Simulation summary

| compound | symmetry | functional | result |
|---|---|---|---|
| FeCo<sub>2</sub>Ni<sub>2</sub> | R-3m, No. 166 | r²SCAN | elastic stiffness coefficient c<sub>13</sub> 112.5 GPa; elastic stiffness coefficient c<sub>33</sub> 411.2 GPa; elastic stiffness coefficient c<sub>44</sub> 70.71 GPa; maximum atom-resolved spin moment 2.879 μ_B; ν<sub>VRH</sub> 0.310; longitudinal sound velocity v<sub>l</sub> (polycrystalline) 6.128 km s⁻¹ |
| Rh<sub>2</sub>InSn | I4/mmm, No. 139 | WC | elastic stiffness coefficient c<sub>13</sub> 146.5 GPa; elastic stiffness coefficient c<sub>33</sub> 196.7 GPa; elastic stiffness coefficient c<sub>44</sub> 53.11 GPa; ν<sub>VRH</sub> 0.378; longitudinal sound velocity v<sub>l</sub> (polycrystalline) 4.489 km s⁻¹; shear sound speed (polycrystalline) 1.991 km s⁻¹ |